DFT results

| Formula | Space group | Theory | Modulus of rigidity [GPa] | Modulus of elasticity [GPa] | expt. |
|---|---|---|---|---|---|
| Pd2 Tl1 Y1 | Fm3̄m | r2SCAN | 30 | 83 | - |
| Be1 H2 | I4̄2d | r2SCAN | 24 | 53 | - |
| Hf1 O4 Pb1 | Pca2₁ | r2SCAN | 66 | 173 | - |
| Al2 Cr1 O6 | R3m | r2SCAN | 60.5 | 155 | - |
| Cs1 H3 Se10 Si4 | P1 | r2SCAN+rVV10 | 6.6 | 16.5 | - |
| LuSeF | Pnma | r2SCAN | 50 | 125 | - |
| Ca1 F4 Mg1 | Cmc2₁ | r2SCAN | 30.8 | 81.6 | - |
| F2 O1 Pb2 | P4₂/nmc | r2SCAN | 18 | 46 | - |
| Al5 Cu1 Li1 | P4/mmm | r2SCAN | 39 | 100 | - |
| Co1 Ga1 La2 O6 | R3̄ | r2SCAN+U | 74 | 196 | - |
| C2 Lu1 Nb1 | R3̄m | r2SCAN | 170.5 | 407 | - |
| La2O2Te | I4/mmm | r2SCAN | 36 | 92 | - |
| C5 Er1 Nb4 | R3̄m | r2SCAN | 193 | 469 | - |
| Ba6ZnSn3Nb2O18 | I4/mmm | r2SCAN | 89 | 222 | - |
| K1 Na1 O4 Rh2 | P2/m | r2SCAN | 72 | 182 | - |
| Be1 I4 In2 | P2₁ | r2SCAN+rVV10 | 6.6 | 17 | - |
| Bi1 O4 Sb1 | P2/c | r2SCAN | 61 | 159 | - |
| F6 K2 Mg1 Zn1 | Fm3̄m | r2SCAN+U | 44.5 | 113 | - |
| NaPaXe2Cl6 | Fm-3m | r2SCAN+rVV10 | 5.6 | 14.7 | - |
| Ac1 B1 O3 | P6₃mc | r2SCAN | 55 | 137 | - |
| Cu1 Mg1 Pd2 | Fm3̄m | r2SCAN | 53 | 142 | - |
| Ga1 Nb6 Te1 | Pm3̄ | PBEsol | 78 | 204 | - |
| F6 Sb1 Sc1 | R3̄ | r2SCAN | 14.3 | 26.4 | - |
| Fe3Ni2B4 | Immm | r2SCAN | 122 | 306 | - |
| F6 In1 Si1 Tl1 | P3m1 | r2SCAN+rVV10 | 7 | 20 | - |
| TeO2 | P212121 | r2SCAN+rVV10 | 24.4 | 62.3 | TeO2 (amorphous): Young's modulus = 50.7 GPa (298 K, ultrasonic); TeO2 (paratellurite, P41212): shear modulus = 20.4 GPa (298 K, isotropic average) |
| F6 Mg2 Zn1 | P4₂/mnm | r2SCAN | 48 | 126 | - |
| Na2SiTe4 | P-1 | r2SCAN+rVV10 | 4.2 | 11.2 | - |
| pyrite-type PtSb₂ | Pa3̄ | r2SCAN | 71 | 177 | - |
| S4 Si1 Tl4 | I4̄ | r2SCAN+rVV10 | 9.2 | 24.5 | - |
| orthorhombic LaScO3 | Pnma | r2SCAN | 86 | 221 | - |